Crystal	Symmetry	System	Method	Remark	Result
KSn(OH)₃	No. 146	-	r2SCAN+rVV10	-	formation energy from the elements -1.28 eV atom⁻¹
NiRhIr₈	No. 83	-	DFT (r2SCAN)	-	reflectivity at 58.4 nm (TDDFT) 28.6 %; reflectivity at 30.4 nm (TDDFT) 3.06 %; attenuation length at a wavelength of 58.4 nm from time-dependent DFT 3.7 nm; attenuation length at a wavelength of 30.4 nm from time-dependent DFT 13.9 nm
KZn₂ReN₄	No. 121	-	DFT (r2SCAN)	-	calculated energy band gap 0.81 eV
BSeF	No. 38	gap: HSE06, wavelength: 589, thickness: 500	PBE with independent particles and HSE06's gap, where absorption reaches 1 per μm	by direct transitions alone, 0.17 eV above the indirect gap	absorption onset (α = 1 μm⁻¹) 3.70 eV
PtSc6Cl10	P-1	-	r2SCAN+rVV10 with independent particles and HSE06's gap	-	electronic contribution to the relative permittivity at the independent-particle level 7.13; spread of the absorption onset energy E_onset between polarisations 0.07 eV; photovoltaic efficiency limit for an absorber thickness of 30 nm 19.1 %; absorption coefficient at 589 nm 28.50 per μm
KPb₂SbTe₄	No. 166	-	r2SCAN+rVV10	-	atomic volume 35.0 Å³/atom
Zn₃In₂Ge₃N₈	No. 7	start: r²SCAN	GW (G₀W₀@r2SCAN)	-	calculated energy band gap 2.39 eV
Li₂AlCl₅	No. 4	-	r2SCAN+rVV10	-	total (electronic + ionic) dielectric constant 4.1
LuAlF₆	No. 132	-	DFT (r2SCAN)	without LO-TO splitting	maximum zone-center phonon frequency (no LO-TO splitting) 680 cm^-1
ScZrSi₃	No. 59	-	DFT (r2SCAN)	-	energy above the convex hull of competing phases 16 meV atom⁻¹; N(EF) 0.45 per eV per atom
Zr₂Ag₃	No. 139	spin-restricted	DFT (r2SCAN)	-	density ρ 8.67 g/cm3; atomization energy per atom 4.00 eV atom⁻¹; N(EF) 1.138 per eV per atom
P₂S	No. 63	-	HSE06+D3	-	atomic volume 20.6 Å³/atom